Computed values

Mo3CrB4 (Amm2); DFT-r2SCAN; spectral reflectance R(λ) at 450 nm: 48 %; spectral reflectance R(λ) at 550 nm: 57 %; spectral reflectance R(λ) at 633 nm: 59 %; spectral reflectance R(λ) at 650 nm: 59 %
ZrAl3-type Pd3In; DFT-r2SCAN; spectral reflectance R(λ) at 450 nm: 57 %; spectral reflectance R(λ) at 550 nm: 65 %; spectral reflectance R(λ) at 633 nm: 68 %; spectral reflectance R(λ) at 650 nm: 68 %
ScRuAl4 (Pmma); DFT-r2SCAN; spectral reflectance R(λ) at 450 nm: 49 %; spectral reflectance R(λ) at 550 nm: 53 %; spectral reflectance R(λ) at 633 nm: 58 %; spectral reflectance R(λ) at 650 nm: 58 %
TlCuPaS4 (P21/m); DFT-r2SCAN; spectral reflectance R(λ) at 450 nm: 29 %; spectral reflectance R(λ) at 550 nm: 40 %; spectral reflectance R(λ) at 633 nm: 40 %; spectral reflectance R(λ) at 650 nm: 39 %
Mg6RhCu5 (Cmmm); DFT-r2SCAN; spectral reflectance R(λ) at 450 nm: 70 %; spectral reflectance R(λ) at 550 nm: 72 %; spectral reflectance R(λ) at 633 nm: 71 %; spectral reflectance R(λ) at 650 nm: 71 %
LaPtGa6 (P4/mmm); DFT-r2SCAN; spectral reflectance R(λ) at 450 nm: 55 %; spectral reflectance R(λ) at 550 nm: 56 %; spectral reflectance R(λ) at 633 nm: 56 %; spectral reflectance R(λ) at 650 nm: 55 %
Co2MnGe (P4/mmm); DFT-r2SCAN; spectral reflectance R(λ) at 450 nm: 54 %; spectral reflectance R(λ) at 550 nm: 48 %; spectral reflectance R(λ) at 633 nm: 48 %; spectral reflectance R(λ) at 650 nm: 49 %
ScNiPdAl (F-43m); DFT-r2SCAN; spectral reflectance R(λ) at 450 nm: 44 %; spectral reflectance R(λ) at 550 nm: 37 %; spectral reflectance R(λ) at 633 nm: 47 %; spectral reflectance R(λ) at 650 nm: 50 %
Ca2Mg2GeSi (P-6m2); DFT-r2SCAN; spectral reflectance R(λ) at 450 nm: 53 %; spectral reflectance R(λ) at 550 nm: 60 %; spectral reflectance R(λ) at 633 nm: 61 %; spectral reflectance R(λ) at 650 nm: 60 %
Y4CuC2S (P-6m2); DFT-r2SCAN; spectral reflectance R(λ) at 450 nm: 50 %; spectral reflectance R(λ) at 550 nm: 48 %; spectral reflectance R(λ) at 633 nm: 42 %; spectral reflectance R(λ) at 650 nm: 41 %
SrIrSb2 (Immm); r2SCAN+rVV10; spectral reflectance R(λ) at 450 nm: 42 %; spectral reflectance R(λ) at 550 nm: 43 %; spectral reflectance R(λ) at 633 nm: 42 %; spectral reflectance R(λ) at 650 nm: 42 %
Ca2Pd2AgIn5 (P4/mbm); DFT-r2SCAN; spectral reflectance R(λ) at 450 nm: 63 %; spectral reflectance R(λ) at 550 nm: 71 %; spectral reflectance R(λ) at 633 nm: 72 %; spectral reflectance R(λ) at 650 nm: 72 %
Mg5Ga2Al (P63/mmc); DFT-r2SCAN; spectral reflectance R(λ) at 450 nm: 77 %; spectral reflectance R(λ) at 550 nm: 77 %; spectral reflectance R(λ) at 633 nm: 72 %; spectral reflectance R(λ) at 650 nm: 70 %
PdPt6Cu5 (P2/m); DFT-r2SCAN; spectral reflectance R(λ) at 450 nm: 59 %; spectral reflectance R(λ) at 550 nm: 67 %; spectral reflectance R(λ) at 633 nm: 71 %; spectral reflectance R(λ) at 650 nm: 72 %
AuNb2Se6 (C2/m); r2SCAN+rVV10; spectral reflectance R(λ) at 450 nm: 38 %; spectral reflectance R(λ) at 550 nm: 39 %; spectral reflectance R(λ) at 633 nm: 37 %; spectral reflectance R(λ) at 650 nm: 37 %
Y4IrAl12 (Im-3m); DFT-r2SCAN; spectral reflectance R(λ) at 450 nm: 58 %; spectral reflectance R(λ) at 550 nm: 56 %; spectral reflectance R(λ) at 633 nm: 55 %; spectral reflectance R(λ) at 650 nm: 55 %
C14 Laves phase ScTc2 (P63/mmc); DFT-r2SCAN; spectral reflectance R(λ) at 450 nm: 59 %; spectral reflectance R(λ) at 550 nm: 64 %; spectral reflectance R(λ) at 633 nm: 67 %; spectral reflectance R(λ) at 650 nm: 68 %
Pd6Zn5In (Cmmm); DFT-r2SCAN; spectral reflectance R(λ) at 450 nm: 44 %; spectral reflectance R(λ) at 550 nm: 54 %; spectral reflectance R(λ) at 633 nm: 63 %; spectral reflectance R(λ) at 650 nm: 65 %
Sc3Mg2Al (P4/mmm); DFT-r2SCAN; spectral reflectance R(λ) at 450 nm: 57 %; spectral reflectance R(λ) at 550 nm: 58 %; spectral reflectance R(λ) at 633 nm: 57 %; spectral reflectance R(λ) at 650 nm: 57 %
V6AlSn (Pm-3); DFT-r2SCAN; spectral reflectance R(λ) at 450 nm: 54 %; spectral reflectance R(λ) at 550 nm: 58 %; spectral reflectance R(λ) at 633 nm: 55 %; spectral reflectance R(λ) at 650 nm: 55 %
CuGaAl (P42/mmc); DFT-r2SCAN; spectral reflectance R(λ) at 450 nm: 71 %; spectral reflectance R(λ) at 550 nm: 61 %; spectral reflectance R(λ) at 633 nm: 47 %; spectral reflectance R(λ) at 650 nm: 45 %
ScRuZn4 (F-43m); DFT-r2SCAN; spectral reflectance R(λ) at 450 nm: 57 %; spectral reflectance R(λ) at 550 nm: 59 %; spectral reflectance R(λ) at 633 nm: 53 %; spectral reflectance R(λ) at 650 nm: 51 %
Ca2CuGe3 (Fmmm); DFT-r2SCAN; spectral reflectance R(λ) at 450 nm: 48 %; spectral reflectance R(λ) at 550 nm: 47 %; spectral reflectance R(λ) at 633 nm: 43 %; spectral reflectance R(λ) at 650 nm: 42 %
La3Mg4 (I4/mmm); DFT-r2SCAN; spectral reflectance R(λ) at 450 nm: 66 %; spectral reflectance R(λ) at 550 nm: 71 %; spectral reflectance R(λ) at 633 nm: 69 %; spectral reflectance R(λ) at 650 nm: 69 %
Rh4AgZn5 (P4/mmm); DFT-r2SCAN; spectral reflectance R(λ) at 450 nm: 53 %; spectral reflectance R(λ) at 550 nm: 55 %; spectral reflectance R(λ) at 633 nm: 55 %; spectral reflectance R(λ) at 650 nm: 55 %
Ba3Bi2O (Cmcm); r2SCAN+rVV10; spectral reflectance R(λ) at 450 nm: 29 %; spectral reflectance R(λ) at 550 nm: 25 %; spectral reflectance R(λ) at 633 nm: 30 %; spectral reflectance R(λ) at 650 nm: 31 %
Ti2TaC2 (C2/c); DFT-r2SCAN; spectral reflectance R(λ) at 450 nm: 43 %; spectral reflectance R(λ) at 550 nm: 49 %; spectral reflectance R(λ) at 633 nm: 52 %; spectral reflectance R(λ) at 650 nm: 51 %
Nb12InGa3 (Pmmm); DFT-r2SCAN; spectral reflectance R(λ) at 450 nm: 54 %; spectral reflectance R(λ) at 550 nm: 58 %; spectral reflectance R(λ) at 633 nm: 60 %; spectral reflectance R(λ) at 650 nm: 60 %
Tm3Cu4Si4 (Immm); DFT-r2SCAN; spectral reflectance R(λ) at 450 nm: 48 %; spectral reflectance R(λ) at 550 nm: 46 %; spectral reflectance R(λ) at 633 nm: 50 %; spectral reflectance R(λ) at 650 nm: 50 %
ZrPd2Al5 (I4/mmm); DFT-r2SCAN; spectral reflectance R(λ) at 450 nm: 53 %; spectral reflectance R(λ) at 550 nm: 56 %; spectral reflectance R(λ) at 633 nm: 56 %; spectral reflectance R(λ) at 650 nm: 56 %
Ca2Pt3CuGa4 (P-4m2); DFT-r2SCAN; spectral reflectance R(λ) at 450 nm: 58 %; spectral reflectance R(λ) at 550 nm: 67 %; spectral reflectance R(λ) at 633 nm: 71 %; spectral reflectance R(λ) at 650 nm: 72 %
AgMg3Se4 (Pm-3m); DFT-r2SCAN; spectral reflectance R(λ) at 450 nm: 13 %; spectral reflectance R(λ) at 550 nm: 7 %; spectral reflectance R(λ) at 633 nm: 12 %; spectral reflectance R(λ) at 650 nm: 12 %